r²SCAN predicts that hexagonal CaLaGa<sub>4</sub> (P6/mmm) (spin-orbit: if heavy) has an electrical resistivity of a square nanowire 8 nm wide at 300 K (r2SCAN, with any SOC correction) of 67.3 uOhm cm.
r²SCAN predicts that Cu3Al (P63/mmc) (spin-orbit: if heavy) has an electrical resistivity of a square nanowire 8 nm wide at 300 K (r2SCAN, with any SOC correction) of 11.6 uOhm cm.
r²SCAN gives Nb3Tc2Ru2Zn2 (I4/mmm) (spin-orbit: if heavy) an electrical resistivity of a square nanowire 8 nm wide at 300 K (r2SCAN, with any SOC correction) of 36.5 uOhm cm.
r²SCAN predicts that orthorhombic ScAlSi (Cmcm) (spin-orbit: if heavy) has an electrical resistivity of a square nanowire 8 nm wide at 300 K (r2SCAN, with any SOC correction) of 13.5 uOhm cm.
r²SCAN gives orthorhombic Y<sub>6</sub>Rh<sub>5</sub>Cu (Cmmm) an electrical resistivity of a square nanowire 8 nm wide at 300 K (r2SCAN, with any SOC correction) of 28.9 uOhm cm, a Drude momentum relaxation time of electrons at 300 K in r2SCAN, with any spin-orbit coupling correction included of 20.1 fs, a phonon-limited resistivity at 77 K from the Ziman formula (r2SCAN, including any spin-orbit correction) of 2.67 uOhm cm, a plasma frequency ω<sub>p</sub> (r²SCAN, with any spin-orbit correction) of 4.15 eV, a d ln ρ<sub>e</sub>-ph/dT at T = 300 K (r2SCAN, SOC-corrected where applicable) of 0.350 % per K and a ρ<sub>max</sub>/ρ<sub>min</sub> over directions (r2SCAN, SOC-corrected where applicable) of 1.17.
r²SCAN gives cubic BaNbO<sub>3</sub> (spin-orbit: if heavy) an electrical resistivity of a square nanowire 8 nm wide at 300 K (r2SCAN, with any SOC correction) of 20.7 uOhm cm.
r²SCAN predicts that hexagonal Sc<sub>3</sub>As<sub>2</sub>S (P6<sub>3</sub>/mmc) (spin-orbit: if heavy) has an electrical resistivity of a square nanowire 8 nm wide at 300 K (r2SCAN, with any SOC correction) of 35.3 uOhm cm.
r²SCAN gives cubic CoNiBe<sub>2</sub> (Fm-3m) (spin-orbit: if heavy) an electrical resistivity of a square nanowire 8 nm wide at 300 K (r2SCAN, with any SOC correction) of 13.6 uOhm cm.
r²SCAN gives orthorhombic Ti<sub>3</sub>BeB<sub>5</sub> (Pmma) an electrical resistivity of a square nanowire 8 nm wide at 300 K (r2SCAN, with any SOC correction) of 20.8 uOhm cm, a Drude momentum relaxation time of electrons at 300 K in r2SCAN, with any spin-orbit coupling correction included of 27.4 fs, a phonon-limited resistivity at 77 K from the Ziman formula (r2SCAN, including any spin-orbit correction) of 0.25 uOhm cm, a plasma frequency ω<sub>p</sub> (r²SCAN, with any spin-orbit correction) of 4.56 eV, a relative temperature coefficient of the electron-phonon resistivity, d(ln ρ)/dT, at 300 K of 0.534 % per K and a ρ<sub>max</sub>/ρ<sub>min</sub> over directions (r2SCAN, SOC-corrected where applicable) of 1.52.
r²SCAN gives CaCu5-type YCu<sub>5</sub> (P6/mmm) (spin-orbit: if heavy) an electrical resistivity of a square nanowire 8 nm wide at 300 K (r2SCAN, with any SOC correction) of 10.6 uOhm cm.
r²SCAN predicts that hexagonal titanium phosphide (TiP) (P6<sub>3</sub>/mmc) (spin-orbit: if heavy) has an electrical resistivity of a square nanowire 8 nm wide at 300 K (r2SCAN, with any SOC correction) of 43.5 uOhm cm.
r²SCAN gives hexagonal ScMg<sub>4</sub>Al<sub>3</sub>B<sub>16</sub> (P6/mmm) (spin-orbit: if heavy) an electrical resistivity of a square nanowire 8 nm wide at 300 K (r2SCAN, with any SOC correction) of 15.7 uOhm cm.